| formula | space group | case | method | result |
|---|---|---|---|---|
| substitutional Cl on Ti sites at the (131) twin boundary in C54 TiSi2 | - | 1.37 solute atoms per nm², with a the shortest axis and c the longest | r2SCAN meta-GGA | min. Cl-Ti interatomic distance, d_min 2.37 Å; min. Cl-Si interatomic distance, d_min 2.67 Å; Bader-analysis charge state of the chlorine solute (negative = electrons gained) -0.78 e; grain boundary expansion relative to the clean boundary, measured along the boundary normal 0.20 Å |
| TiN | Fm-3m | interstitial Cl, most stable site, Cl takes a site of N and pushes that atom out, Cl next to 6 Ti and 6 N, host N displaced off the lattice sites | r2SCAN meta-GGA | closest Cl-Ti contact 2.32 Å; closest Cl-N contact 2.35 Å; Cl–vacancy distance (vacancy on the nearest ideal N site) 0.10 Å |